Simulation summary

Crystal, Symmetry, Case, Functional, Remark, Result, observed
Al5Ga2P6As, R3m, at 1 GPa, DFT (r2SCAN), -, volume per atom 20.5 Å³ per atom, -
Rb2Cd2SbBi, P4mm, -, PET-MAD-S 1.6 (machine-learned potential), without LO-TO splitting, top zone-centre optical mode 132 cm⁻¹, -
scheelite-type calcium selenate, -, -, DFT (r2SCAN), -, E_f -1.84 eV atom⁻¹, "CaSeO4 (phase not stated): formation enthalpy = -1112.1 kJ/mol (powder, 298 K, solution calorimetry)"
ordered Sn0.5625Si0.4375, #156, -, DFT (r2SCAN), -, volume per atom 28.1 Å³ per atom, -
SbAl7P2As6, #6, -, DFT-PBEsol, -, E_f -0.32 eV atom⁻¹, -
MgInSnSb, P4mm, -, DFT-PBEsol, -, volume per atom 25.0 Å³ per atom, -
YScGaN3, #44, under an applied pressure of 10 GPa, DFT (LDA), -, hole effective mass (harmonic mean over directions) 0.468 m₀, -
MgTi3Ni4, #166, -, DFT (r2SCAN), -, D(E) averaged from about 0.2 eV below to about 0.2 eV above EF 0.844 states/eV per atom; arithmetic mean of the Voigt and Reuss shear moduli 55.89 GPa; VRH-averaged elastic modulus E 148.6 GPa; C11 232.0 GPa; C12 122.2 GPa; C13 101.2 GPa, -
PbZnTe2, #122, -, DFT (r2SCAN), -, hole effective mass (harmonic mean over directions) 0.572 m₀, -
RbErS2, #166, -, DFT-PBEsol, -, magnetic moment 0.75 μB per atom, -
CsOsBr6, #166, under an applied pressure of 1 GPa, hybrid DFT (HSE06), -, magnetic moment 0.38 μB per atom, -
C10H8Br2I2N2Pd, #2, -, r²SCAN+rVV10, doubtful: it includes the strain energy of another functional's geometry, E_f -0.10 eV atom⁻¹, -
PbTi2SnO6, #38, -0.5% [100] uniaxial strain, hybrid DFT (HSE06), doubtful, hole effective mass (harmonic mean over directions) 0.634 m₀, -
Ga3B3N4P2, #156, -, DFT (LDA), doubtful: it includes the strain energy of another functional's geometry, E_f -0.57 eV atom⁻¹, -
Mg2PtPd3, #65, -, mBEEF, doubtful: it includes the strain energy of another functional's geometry, E_f -0.67 eV atom⁻¹, -
Sr3N2, C2/m, -3% uniaxial strain along [100], hybrid DFT (HSE06), -, calculated VBM–CBM gap 1.64 eV, -
PtRhNiAl3, #99, -, DFT-PBEsol, -, E_f -0.89 eV atom⁻¹, -
Pd2Ni2GeTi, P4mm, -, DFT (r2SCAN), -, calculated VBM–CBM gap 0.00 eV, -
LiSmAg2P2, #164, -, r²SCAN+SOC, -, magnetic moment 0.88 μB per atom, -
Be2CuGaTe4, #121, -, DFT (r2SCAN), -, volume per atom 25.0 Å³ per atom, -
CoAu2In2, #164, -, SCAN+rVV10, -, magnetic moment 0.42 μB per atom, -
4H-ZnS, P63mc, +1% biaxial strain in the (11-20) plane, DFT-PBEsol, -, optical transition energy (median) 6.109 eV; elastic strain energy 1.494 meV per atom; mean in-plane stress (negative in compression) 1.379 GPa, -
ordered Hg0.5Zn0.5Se0.75Te0.25, #5, -, hybrid DFT (HSE06), -, calculated VBM–CBM gap 0.95 eV, -
NbMoRuCo, #216, -, DFT (LDA), -, volume per atom 13.7 Å³ per atom, -